At the PET-OMat-S+D3(BJ) (machine-learned potential) level, ceria (CeO2) in No. 225 (-1.5% uniaxial strain along [001]) shows an E_strained − E_unstrained of 2.833 meV per atom and a σ (uniaxial, tension positive) of -4.526 GPa.
According to r2SCAN meta-GGA, Sn2Ge2STe3 in R3m (+1.5% biaxial strain in the (0001) plane) has an E_strained − E_unstrained of 3.033 meV per atom and a mean biaxial stress (tension positive) of 1.123 GPa.
At the r²SCAN+rVV10 level, MoN2 in No. 194 (+1.2% uniaxial strain along [11-20]) shows an E_strained − E_unstrained of 1.816 meV per atom and a σ (uniaxial, tension positive) of 5.399 GPa.
At the PET-OMat-S (machine-learned potential) level, LaNiO4 in No. 2 (+2% uniaxial strain along [001], other dimensions held) shows an E_strained − E_unstrained of 2.677 meV per atom and a σ (uniaxial, tension positive) of 3.043 GPa.
According to PET-MAD-S 1.6 (machine-learned potential), Ge5Si in No. 119 (+1.6% biaxial strain in the (001) plane, other dimensions held) has an E_strained − E_unstrained of 5.262 meV per atom and a mean biaxial stress (tension positive) of 2.267 GPa.
At the r2SCAN meta-GGA level, ordered Ga0.125Al0.875N in No. 65 (+1% biaxial strain in the (001) plane) shows an E_strained − E_unstrained of 3.514 meV per atom and a mean biaxial stress (tension positive) of 6.832 GPa.
According to HSE06 hybrid DFT, Heusler MnFe2Si (-1.5% uniaxial strain along [001]) (remark: doubtful) has an E_strained − E_unstrained of -106.3 meV per atom and a σ (uniaxial, tension positive) of 8.570 GPa.
According to DFT (PBEsol), MgAg2Cu in I4/mmm (+2.4% biaxial strain in the (110) plane) (remark: doubtful) has an E_strained − E_unstrained of 8.560 meV per atom.